DFT results

Within r²SCAN+rVV10, the band of the antisymmetric deformation of CH3 bonded to Al (8 modes per cell) at the reacting site after the step O-SiMe3* + Al2Me6 → O-Al2Me5* + SiMe4 (earlier: SiMe3(NMe2) binds at O-H and loses NMe2 as HNMe2) on SiO$_{2}$(101) (α-cristobalite, 4.9 single silanols/nm²) (1.6 nm² cell) (remark: such values missed their lab check in r2SCAN+rVV10; the product may have lower forms) is found to have a harmonic wavenumber of the band's lowest mode of 1437 cm-1, a harmonic wavenumber of the band's highest mode of 1477 cm-1, a harmonic wavenumber (as seen by a field normal to the surface) of 1449 cm-1 and a harmonic wavenumber (as seen by a field parallel to the surface) of 1459 cm-1.